Calculated properties

[HSE06 ΔSCF on r²SCAN+rVV10 geometries] (0001) surface of β-Si3N4 with NH2 and NH coverages of 6.0 and 6.0 nm⁻², O atom (in C3H9AlNO; bonded to C and Al; accepting 2 H bonds from N) of the adsorbed product of the step N-AlMe(OiPr)* + NH3 → N-Al(NH2)(OiPr)* + CH4 (earlier: AlMe2(OiPr) monomer binds at N-H and loses Me as CH4), adsorption density 0.67 nm⁻² (remark: not checked against measurements; the product may have lower forms): O 1s binding energy shift relative to O bonded to C and Al in gas-phase AlMe2(OiPr) = -1.96 eV
[HSE06 hybrid DFT] ZnInGaO4 (R3m, no. 160), zirconium dopant on a gallium site (Zr_Ga), modeled as ordered, charge state q = +1 (remark: its small supercell probably lowers the symmetry): radial distance R of the 3 nearest O atoms from Zr = 1.98 Å, Zr–O bond-stretching stiffness for each of the 3 O atoms closest to Zr = 14.3 eV/Å², distance from Zr to each of its 4th through 5th closest O neighbors = 2.06 Å, Zr–O stretching force constant for the 4th to 5th nearest O atoms = 7.6 eV/Å²
[r2SCAN meta-GGA] w-ZnO with 12.5% La and 6.25% compensating vacancies on the cation sublattice, stress-free, Zn39La6O48 SQS supercell, one configuration, monodomain (remark: not checked against measurements): C11 = 155 GPa, C12 = 103 GPa, C13 = 88 GPa, C33 = 167 GPa, C44 = 33 GPa
[B2GP-PLYP-D3(BJ)//ωB97X-D3(BJ)] gaseous SnH3(NMe2), name: (dimethylamido)trihydridotin (remark: not checked against measurements; the ion is at best metastable): adiabatic electron affinity (AEA) = -0.25 eV, vertical electron detachment energy of the anion = 1.16 eV
[DD-PBE0 on HSE06 geometries] tetragonal SrTiO3 (I4/mcm), vacancy of Ti, charge -1, spin 1/2, about C1 symmetry, nucleus: Sr with 12 O at 2.50 to 2.94 Å, 2.5 Å from the atom with the most spin (remark: this charge is never the stable one; the state is in doubt; some of the distortion may be the host's own; the sign means little, as η is near 1): CQ(⁸⁷Sr) = -21.8 MHz
[RPBE//rev-vdW-DF2] reaction Zn(Me-amd)(C2H5)* → Zn(C2H5)* + Me-amd* on Ir(111), Me-amd: N,N'-dimethylacetamidinate (remark: this method puts whole depositions too far uphill): ΔrE for separately adsorbed species = -1.15 eV
[rev-vdW-DF2//r²SCAN+rVV10] N2O on fluorinated monoclinic ZrO2(-111) with 18.0 F/nm², 0.75 intact molecules per nm² (remark: not checked against measurements; the surface is metastable, as it has a lower form): adsorption energy (negative if bound) = -0.23 eV
[optB88-vdW//PBE0-D3(BJ)] gas-phase reaction SiCl3N(C(CH3)(NCH3))(CH3) → SiCl3NC(CH3)(NCH3) + CH3 (remark: not checked against measurements): ΔH_298K of reaction = 337.0 kJ/mol
[ωB97M-V//ωB97X-D3(BJ)] the gas-phase ion-pair formation e⁻ + MoHF5 → MoHF4⁺ (rearranged) + F⁻ + e⁻ (remark: not checked against measurements; spin-contaminated; lacks the spin-orbit correction): reaction threshold energy from thermochemistry at 0 K = 9.18 eV
[r²SCAN+rVV10] polar Pca2₁ phase of Hf0.5Zr0.5O2 with 3.12 cat.% Zn and compensating vacancies on 1.56% of O sites, σ = 0, Zr16Hf15ZnO63 SQS (one configuration), homogeneous P reversal through P4_2/nmc: mean anion–cation relative displacement = 0.535 Å, path-averaged Z* per anion = -1.96 e
[r2SCAN meta-GGA] amorphous oxide of In and Zn in the atomic ratio 1:1, O atom (bonded to 1 In and 3 Zn; 3.92 Å from the defect) at an O vacancy holding one H (charge -1; as H on metal; the missing O was bonded to 3 In and 1 Zn; nearest metals In at 1.7 Å, In at 2.3 Å, In at 2.5 Å, In at 2.5 Å and Zn at 3.5 Å) (remark: not checked against measurements; a learned potential made the glass; it may ionize in a larger cell; metals trap two of the electrons, and in HSE06 such forms are almost never as stable as charge +1; without the cell's charged background, about 0.2 eV higher per unit of positive charge; with the core hole its sign may differ): initial-state O 1s core-level shift (CLS) from the mean O binding energy in the defect-free film = -0.44 eV, initial-state oxygen 1s core-electron binding energy minus that of the same atom without the defect = -0.05 eV
[r²SCAN + spin-orbit coupling] ScAuAl (P-62c, no. 190), geometry optimized at the r²SCAN level: ρ₀λ product along a (constant mean free path approximation) = 53.5 ×10⁻¹⁶ Ω m², product of bulk resistivity and electron mean free path for current along c, with constant mean free path = 17.0 ×10⁻¹⁶ Ω m², constant-mean-free-path ρλ (harmonic mean over the three principal axes) = 31.2 ×10⁻¹⁶ Ω m²
[a collision-limit estimate on r²SCAN-D4//PBE0-D3(BJ) with Lindemann falloff] gas-phase reaction MoCp2Cl2 → MoCp2Cl + Cl (remark: not checked against measurements): decadic logarithm of the maximum rate coefficient in s⁻¹ at 300 °C in 100 Pa of N2 = -8.9
[PBE0-D3(BJ)] gas-phase reaction Ru(acac)3 → Ru(CH3C(O)CHCO)(acac)2 + CH3, acac: acetylacetonate (remark: not checked against measurements): ΔH_298K of reaction = 262.7 kJ/mol, ΔS_rxn (298 K, 1 bar) = 154 J/(mol K)
[rev-vdW-DF2] dissociation of adsorbed SiCl3CH3 into adsorbed SiCl2CH3 and adsorbed Cl on the Ru/Si-terminated (110) surface of CsCl-type RuSi (remark: DFT didn't follow the whole path): stretched Si-Cl bond length in the TS geometry (bond breaking) = 2.23 Å, magnitude of the imaginary vibrational wavenumber at the saddle point, slab kept rigid = 89 cm-1, q_Bader(ads) at the TS = -0.18 e, ΔZPE‡ (forward) = -0.02 eV
[B2GP-PLYP-D3(BJ)//ωB97X-D3(BJ)] NbCl4(AsH3)⁻ formation by electron attachment to gas-phase NbCl5(AsH3) with loss of a neutral chlorine atom (remark: not checked against measurements): reaction threshold energy from thermochemistry at 0 K = 0.62 eV
[scalar-relativistic r²SCAN] an isolated pair of neutral Mn and Sn atoms, lowest electronic state found, spin-unrestricted: ⟨S**2⟩ at r = 2.2 Å = 5.20, ⟨S**2⟩ at r = 2.4 Å = 5.46
[HSE06-D3(BJ)//r²SCAN+rVV10] α-quartz SiO2(0001) with 9.7 Q2 silanols (OH groups) per nm², etch step (*O)2Si(OH)2 + HF(g) → (*O)SiF(OH)2 + *OH (HF breaking the Si-O back bond), 1.44 nm² slab cell (remark: not checked against measurements): energy of adsorption before the reaction step (negative if bound) = -0.55 eV, reaction energy from the separated reactants to the product = 0.12 eV, ΔE_rxn (separated reactants → product, most favourable site found) = -0.12 eV
[transition-state theory with Eckart tunneling on r²SCAN-D4//ωB97X-D3(BJ)] the gas-phase silylation Ir(MeCp)(cod) + SiH4 → Ir(SiH3)(cod) + MeCpH, MeCpH: 1-methylcyclopentadiene, cod: 1,5-cyclooctadiene (remark: not checked against measurements; in ωB97M-V at 300 °C it's limited by the products' separation, so only an upper bound): log10 k at 100 °C (high-pressure limit, k in cm³ molecule⁻¹ s⁻¹) = -32.2, log10 k at 200 °C (high-pressure limit, k in cm³ molecule⁻¹ s⁻¹) = -26.6, log10 k at 300 °C (high-pressure limit, k in cm³ molecule⁻¹ s⁻¹) = -23.6, log10 k at 400 °C (high-pressure limit, k in cm³ molecule⁻¹ s⁻¹) = -21.9
[r2SCAN meta-GGA] sinoite (Si2N2O), hydrogen interstitial (H_i), charge +1, C1 symmetry, atom: the defect's H, with 1 N as neighbours: largest eigenvalue of the on-site force-constant matrix (all other atoms held fixed) = 36.9 eV/Å², self-force constant along the middle principal axis with the rest of the lattice frozen = 4.61 eV/Å², on-site force constant along the softest direction (all other atoms fixed) = 4.45 eV/Å², ΔZPE (H − D, harmonic approximation) = 95 meV
[rev-vdW-DF2] fully passivated Si(100)-2×1 with one OH on each dimer atom along one side of the row and one H on each along the other, band of the Hf-O stretch of O bonded to Hf and Si (mixed with the motion of the slab's own bonds; one mode per cell) at the reacting site after the step O-H* + Hf(NEtMe)4 → O-Hf(NEtMe)3* + HNEtMe, 1.2 nm² per periodic cell (remark: the product may have lower forms): band position (harmonic approximation) = 455 cm-1
[r²SCAN+rVV10] atomic O adsorbed on TiN(111), with a full layer of O in the places of the next N, 1.08/nm² coverage (remark: an idealized termination; a bond of the surface opens): length of the shortest adsorbate-to-surface O-Ti bond = 1.60 Å
[rev-vdW-DF2] Ag in place of one Mo atom 5.0 Å below the Si-terminated tetragonal MoSi2(112) surface (remark: this method missed its lab check on pure metals): ΔE_sub (Ag from Ag(s), Mo to Mo(s)) = 3.59 eV
[r2SCAN meta-GGA] PtSi (Pnma), Ti on Si's site (remark: not checked against measurements; the crystal distorts easily, so it may depend on the cell): formation energy relative to the most stable Ti site in the extreme Pt-rich limit, where a native defect has zero formation energy = 0.56 eV, formation energy relative to the most stable Ti site in the extreme Si-rich limit, where a native defect has zero formation energy = 1.67 eV, relative formation energy of Ti (most stable site = 0) at chemical potentials midway between the two limits = 1.11 eV
[transition-state theory on HSE06-D3(BJ)//r²SCAN+rVV10] otherwise clean Si(001) 2×1 surface with one P atom in the nearest equivalent outermost-layer site not bonded to the site, reaction SiH2* → SiH* + H* (decomposition of an adsorbed fragment; the group's H moves to a surface Si atom that is two bonds from its site) bridging the two atoms of one dimer (Si and Si), in-plane supercell area 2.36 nm² (remark: r2SCAN+rVV10 missed its lab check on barriers): log k (base 10, s⁻¹), 400 °C = 6.9, log k (base 10, s⁻¹), 600 °C = 8.3, log k (base 10, s⁻¹), 800 °C = 9.2, log k (base 10, s⁻¹), 1000 °C = 9.8
[r²SCAN-D4//ωB97X-D3(BJ)] gas-phase dissociation AcOnBu → CH3CH2CH2CH2OCO + CH3, parent molecule: butyl acetate (remark: not checked against measurements): energy required to break the bond at T = 0 K = 3.69 eV
[ωB97M-V//ωB97X-D3(BJ)] gas-phase bond fission of CFI yielding CI + F (remark: not checked against measurements): energy required to break the bond at T = 0 K = 5.04 eV
[r2SCAN meta-GGA] Mo (Im-3m), Au on Mo's site next to a vacancy of Mo, in the lowest form on its migration path (remark: the same calculation in PBEsol missed its lab check): relaxation volume ΔV_rel = -4.9 Å^3
[scalar-relativistic r²SCAN] isolated neutral Cl–V atom pair, lowest-lying state found, unrestricted orbitals: net unpaired electron count at an internuclear distance of 0.5 Å = 2, net unpaired electron count at an internuclear distance of 0.6 Å = 2, net unpaired electron count at an internuclear distance of 0.7 Å = 2, net unpaired electron count at an internuclear distance of 0.8 Å = 4, net unpaired electron count at an internuclear distance of 0.9 Å = 4, net unpaired electron count at an internuclear distance of 1 Å = 4
[r²SCAN+rVV10] 5-cation-layer free-standing (111) slab of cubic P-43m HfO2, at -3% biaxial strain, bare, held to its symmetry (remark: not checked against measurements; keeps its phase only while its symmetry is held): layer-averaged cation Bader charge (cation layer 1, numbered from the positive face of the polarisation) = 2.67 e, layer-averaged cation Bader charge (cation layer 2, numbered from the positive face of the polarisation) = 2.68 e, layer-averaged cation Bader charge (cation layer 3, numbered from the positive face of the polarisation) = 2.68 e, layer-averaged cation Bader charge (cation layer 4, numbered from the positive face of the polarisation) = 2.68 e, layer-averaged cation Bader charge (cation layer 5, numbered from the positive face of the polarisation) = 2.67 e
[LAK on r²SCAN geometries] amorphous In-Ga-Zn-O (In:Ga:Zn = 2:1:2), In atom (neighbours O at 2.05, 2.13, 2.15, 2.17 and 2.23 Å; nearest metal Ga at 2.89 Å; 2.36 Å from the defect) at an O vacancy (charge +1; the missing O was bonded to 3 In and 1 Ga; nearest metals Ga at 1.8 Å, In at 2.4 Å, In at 2.4 Å, In at 2.5 Å and Ga at 3.6 Å) (remark: not checked against measurements; a learned potential made the glass; the isotropic part lacks core polarization; this form is never the stable one in HSE06): ¹¹⁵In hyperfine tensor average (Axx + Ayy + Azz)/3 = 24.1 MHz, principal ¹¹⁵In hyperfine coupling constant of least magnitude = 19.5 MHz, intermediate-magnitude principal value of the ¹¹⁵In hyperfine tensor = 20.5 MHz, largest-magnitude eigenvalue of the In-115 hyperfine matrix = 32.2 MHz
[r²SCAN-D4//ωB97X-D3(BJ)] gas-phase dissociative electron attachment e⁻ + nPrNH2 → CH3CH2CH2NH + H⁻, parent molecule: propylamine (remark: not checked against measurements): reaction threshold energy from thermochemistry at 0 K = 3.29 eV